Simulation summary

Q: What does PET-OMAD-S (machine-learned potential) give for GaAlO3 (R-3, no. 148)?
A: The VRH shear modulus G is 118.2 GPa, the aggregate Young's modulus Y (VRH) is 301.5 GPa, the elastic stiffness constant C11 is 416.8 GPa, the elastic stiffness constant C12 is 159.0 GPa, the elastic stiffness constant C13 is 121.0 GPa and the elastic stiffness constant C33 is 389.0 GPa.

Task: estimate the DFT-PBEsol result for LaNiRuGe2 (I-4m2).
Answer: elastic stiffness constant C33 156.3 GPa, elastic stiffness constant C44 82.23 GPa, Drude plasma energy ħω_p averaged over directions 3.927 eV, bare in-plane plasma frequency ω_p,ab 3.199 eV, Drude plasma energy ħω_p along the c axis 5.080 eV and direction-averaged ρλ 15.32 10⁻¹⁶ Ω m²

Q: What does DD-r²SCANH give for Li4OI2 (I4/mmm, no. 139) (at the lattice parameters of Li4OBr2)?
A: The calculated band-gap energy is 6.49 eV.

Task: estimate the r²SCAN+D3(BJ) result for silver aluminate (AgAlO2) (Pna2_1, no. 33) (-3.6% biaxial strain parallel to (001)).
Answer: calculated direct gap E_g,dir 1.471 eV